Calculated properties

* thermal ALD of Rh on Rh(111) using (EtCp)Rh(CO)2 followed by H$_{2}$O$_{2}$, doses: 10 Pa for 2 s then 100 Pa for 10 s, with 5 s purges: a mean-field microkinetic model on r²SCAN+rVV10//rev-vdW-DF2 (worse than guessing on published processes) (remark: this model missed its lab check; the model has no sink for the precursor's carbon, so any that stays limits growth; the slab's lower magnetic state isn't used; no growth of Rh, with solid C favoured; that may be false, as this functional puts deposition too far uphill; not yet steady) net growth per cycle of rhodium at a deposition temperature of 200 °C 0.015 atoms/nm²